DFT-r2SCAN run on amorphous In-Ga oxide (In:Ga = 3:1), In atom (bonded to 5 O and 1 H; to 6 O without the defect; 2.25 Å from the defect) at an O vacancy holding two H (charge +2; as one H on metal and a hydroxyl; the missing O was bonded to 3 In; nearest metals In at 1.8 Å, In at 2.2 Å, In at 2.3 Å, In at 3.7 Å and In at 3.7 Å) (remark: such values missed their lab check, which had only other elements; a learned potential made the glass; the sign means little, as η is near 1) finished: indium-115 quadrupolar coupling C_Q = -141 MHz, η (EFG) = 0.91
LAK on r2SCAN geometries run on amorphous phase of InGaZnO4 (3 K/ps quench), In atom (with a share of the trapped electrons; neighbours O at 2.09, 2.13, 2.16, 2.23 and 2.38 Å; nearest metal In at 2.88 Å; 2.01 Å from the defect) at an O vacancy (charge 0; the missing O was bonded to 3 In; nearest metals In at 1.9 Å, In at 2.0 Å, In at 2.1 Å, Zn at 2.9 Å and Ga at 3.4 Å) (remark: such values missed their lab check, which had only other elements; a learned potential made the glass) finished: indium-115 quadrupolar coupling C_Q = -124 MHz, η (EFG) = 0.57